Q: What does r²SCAN+rVV10 give for a surface Si atom (bonded to 4 N, and to O of the adsorbate; 1.7 Å below the adsorbate-free surface's top heavy atom) beside intact adsorbed MeCHO on non-crystalline Si3N4 functionalized with NH2 at 4.3 groups/nm² and NH at 4.3 groups/nm² (adsorption density 0.86 nm⁻²) (remark: one small patch, and a learned potential made the glass; the surface is metastable, as it has a lower form; at best metastable, as a reacted form is lower)?
A: The smallest bonded Si–N distance is 1.75 Å, the longest Si–N bond is 1.92 Å and the surface–adsorbate Si–O bond length is 1.76 Å.